According to DFT (r2SCAN), a Sb(Te) center (site 3 of 3) in Pb4SeTe3 (No. 166) (Sb doping level: 16.7%) has a length of lattice vector a of 4.512 Å, a lattice constant c of 89.75 Å, an average distance from the dopant site to its 6 nearest neighbors of 3.138 Å and a volume change per atom of -1.401 %. At the hybrid DFT (HSE06) level, a Ni(C) center in SiC2N4 (No. 224) (1 in every 16 substituted) shows a length of lattice vector a of 6.654 Å, an average distance from the dopant site to its 2 nearest neighbors of 1.605 Å and a volume change per atom of 0.771 %. At the DFT (r2SCAN) level, Ge substituting for As in wurtzite AlAs (P63mc) (1 in 24) shows a length of lattice vector a of 4.007 Å, a lattice constant c of 6.595 Å, an average distance from the dopant site to its 4 nearest neighbors of 2.439 Å and a volume change per atom of 0.231 %. According to DFT (r2SCAN), Ag substituting for Ru in TaRuRhNi (Pmmm) (1 in 8) has a length of lattice vector a of 3.688 Å, a unit-cell parameter b of 3.843 Å, a lattice constant c of 3.891 Å, an average distance from the dopant site to its 12 nearest neighbors of 2.735 Å and a volume change per atom of 0.673 %. At the DFT-PBEsol level, a Fe(Mo) center in MoNi5 (No. 216) (1 in every 4 substituted) shows a length of lattice vector a of 6.448 Å, an average distance from the dopant site to its 16 nearest neighbors of 2.714 Å and a volume change per atom of -0.249 %. At the DFT (r2SCAN) level, cubic Si3N4 shows a length of lattice vector a of 7.730 Å. In experiments on it, a = 7.8 Å (γ, powder, X-ray diffraction). At the DFT (r2SCAN) level, an Ag(Bi) center (site 1 of 2) in rhombohedral BaBiO3 (Ag doping level: 12.5%) shows a length of lattice vector a of 6.128 Å, a lattice constant c of 14.90 Å, an average distance from the dopant site to its 6 nearest neighbors of 2.253 Å and a volume change per atom of -2.558 %. At the DFT (r2SCAN) level, Pb substituting for Sn in Ni3Sn (I4/mmm) (1 in 8) shows a length of lattice vector a of 3.770 Å, a lattice constant c of 7.124 Å, an average distance from the dopant site to its 12 nearest neighbors of 2.649 Å and a volume change per atom of 0.738 %. According to DFT (r2SCAN), Sr2FeTaO6 (No. 225) (remark: not the ground state) has a length of lattice vector a of 7.955 Å. At the DFT (r2SCAN) level, a Nb(Sn) center in CaSnO3 (No. 62) (1 in every 8 substituted) shows a length of lattice vector a of 5.712 Å, a unit-cell parameter b of 7.921 Å, a lattice constant c of 5.526 Å, an average distance from the dopant site to its 6 nearest neighbors of 2.004 Å and a volume change per atom of 1.073 %. At the DFT-PBEsol level, a Na(Rb) center in RbEuAsS3 (No. 14) (1 in every 4 substituted) shows a length of lattice vector a of 9.022 Å, a unit-cell parameter b of 8.020 Å, a lattice constant c of 8.613 Å, an average distance from the dopant site to its 12 nearest neighbors of 3.481 Å and a volume change per atom of -2.021 %. At the DFT (r2SCAN) level, a Zn(Ga) center (site 3 of 3) in Ga3Al3P4As2 (No. 8) (1 in every 9 substituted) shows a length of lattice vector a of 14.57 Å, a unit-cell parameter b of 3.870 Å, a lattice constant c of 9.359 Å, an average distance from the dopant site to its 4 nearest neighbors of 2.401 Å and a volume change per atom of -0.169 %. According to DFT (r2SCAN), a Pt(Au) center in Y3Au2Al3 (No. 189) (Pt doping level: 25%) has a length of lattice vector a of 7.154 Å, a lattice constant c of 4.010 Å, an average distance from the dopant site to its 9 nearest neighbors of 2.885 Å and a volume change per atom of -0.926 %. At the DFT-PBEsol level, a Fe(Pt) center (site 3 of 3) in PuPt5 (No. 8) (1 in every 30 substituted) shows a length of lattice vector a of 9.023 Å, a unit-cell parameter b of 5.251 Å, a lattice constant c of 5.229 Å, an average distance from the dopant site to its 6 nearest neighbors of 2.542 Å and a volume change per atom of -0.450 %. According to DFT (r2SCAN), P substituting for N (site 7 of 7) in V2W6CN7 (P3m1) (4.76% P) has a length of lattice vector a of 2.865 Å, a lattice constant c of 22.54 Å, an average distance from the dopant site to its 6 nearest neighbors of 2.291 Å and a volume change per atom of 1.919 %. According to DFT (r2SCAN), an Au(W) center in WAlO4 (No. 65) (1 in every 4 substituted) has a length of lattice vector a of 6.353 Å, a unit-cell parameter b of 6.712 Å, a lattice constant c of 2.937 Å, an average distance from the dopant site to its 6 nearest neighbors of 2.237 Å and a volume change per atom of 5.015 %. At the DFT (r2SCAN) level, Hf4CuGa (No. 124) shows a length of lattice vector a of 6.607 Å, a lattice constant c of 5.243 Å, a ρ of 12.29 g/cc, a ⟨dNN⟩ of 2.732 Å and a minimum interatomic distance of 2.622 Å. According to DFT (r2SCAN), TaMo10 (No. 12) has a length of lattice vector a of 13.04 Å, a unit-cell parameter b of 4.470 Å and a lattice constant c of 6.891 Å. According to r2SCAN+D3(BJ), ScAs3S6 (P21/m) has a length of lattice vector a of 10.90 Å, a unit-cell parameter b of 3.527 Å and a lattice constant c of 11.37 Å. At the hybrid DFT (HSE06) level, Ba3MoO6 (P21/c) shows a length of lattice vector a of 6.109 Å, a unit-cell parameter b of 6.282 Å and a lattice constant c of 10.59 Å. At the DFT (r2SCAN) level, a Hf(Ta) center in CuTa2O6 (No. 2) (1 in every 8 substituted) (remark: not the ground state) shows a length of lattice vector a of 3.875 Å, a unit-cell parameter b of 5.170 Å, a lattice constant c of 6.407 Å, an average distance from the dopant site to its 6 nearest neighbors of 2.091 Å and a volume change per atom of -0.187 %. At the hybrid DFT (HSE06) level, As substituting for Cu in chalcopyrite CuAlSe2 (I-42d) (25% As) shows a length of lattice vector a of 5.778 Å, a lattice constant c of 10.96 Å, an average distance from the dopant site to its 4 nearest neighbors of 2.646 Å and a volume change per atom of 3.933 %. According to DFT-PBEsol, an Al(Ni) center in PdNiZn5 (No. 123) (1 in every 4 substituted) has a length of lattice vector a of 4.109 Å, a lattice constant c of 5.923 Å, an average distance from the dopant site to its 8 nearest neighbors of 2.513 Å and a volume change per atom of 2.219 %. At the r2SCAN+rVV10 level, Ca substituting for Tl (next to 3 S) in Tl3SCl (C2/m) (1 in 18) shows a length of lattice vector a of 12.09 Å, a unit-cell parameter b of 3.964 Å, a lattice constant c of 12.41 Å, an average distance from the dopant site to its 3 nearest neighbors of 2.679 Å and a volume change per atom of -1.193 %.